Calculated properties

Task: estimate the evGW0 result for Al$_2$GeTe (I$\bar{4}$2d).
Answer: theoretical band-gap energy 1.93 eV

Q: What does the study of a defect (r2SCAN+rVV10, against HSE06's band edges) give for the point defect As$_{\mathrm{Te}}$ in SnGe$_7$Te$_8$ (R3m)?
A: The defect formation energy E$_f$ (E$_F$ at midgap, most favorable chemical potentials) is 0.06 eV.

Q: What does r2SCAN give for Hf5Sn3 (P63/mcm)?
A: The rigidity modulus is 54 GPa and the elastic modulus (E) is 141 GPa.

Task: estimate the the study of adsorption in HSE06 (starting from r2SCAN's structures) result for a (110) slab of zinc-blende GeSi (F$\bar{4}$3m).
Answer: hydrogen adsorption energy calculated with the HSE06 hybrid functional -0.46 eV